Within r²SCAN, a neutral vacancy on the Si sublattice in GeSiSrZn₂ (I4mm) (25 atoms per supercell) is found to have a density of electronic states g(E) within roughly 0.4 eV on either side of the Fermi level of 0.218 states/eV per atom. Within r²SCAN, Se substituting for O in Ti6O (P-31c) (1 in 6) is found to have a density of electronic states g(E) within roughly 0.4 eV on either side of the Fermi level of 0.779 states/eV per atom. A vanadium-for-Co substitution in L21 Co₂GaMn (sublattice concentration 1/16) was studied in GGA-PBEsol (remark: doubtful), where its density of electronic states g(E) within roughly 0.4 eV on either side of the Fermi level equals 0.761 states/eV per atom, its spin polarization around the Fermi energy equals 45.20 %, its total magnetic moment per cell equals 29.08 μB and its maximum site-projected spin moment equals 2.646 μB. A neutral Zn antisite on the Ga site in IrZnGa₄ intermetallic (I4/mcm) (24 atoms per supercell) was studied in vdW-DF, where its density of electronic states g(E) within roughly 0.4 eV on either side of the Fermi level equals 0.422 states/eV per atom. TiRh₂Sn intermetallic (I4/mmm) was studied in SOGGA11 (remark: doubtful: the average over energy may be far from the value at the Fermi level itself, and can even change the other way), where its density of electronic states g(E) within roughly 0.4 eV on either side of the Fermi level equals 0.603 states/eV per atom. Within r2SCAN+SOC, Al substituting for Sn in TiRuIrSn (I-4m2) (1 in 8) is found to have a density of electronic states g(E) within roughly 0.4 eV on either side of the Fermi level of 0.352 states/eV per atom. Within r2SCAN+rVV10, Cu substituting for Ga in V2GaC (P63/mmc) (1 in 8) is found to have a density of electronic states g(E) within roughly 0.4 eV on either side of the Fermi level of 0.559 states/eV per atom. Within HSE12s, a neutral Rh antisite on the Pd site in RhPd₂Cu₅ intermetallic (I4/mmm) (32 atoms per supercell) is found to have a density of electronic states g(E) within roughly 0.4 eV on either side of the Fermi level of 0.399 states/eV per atom.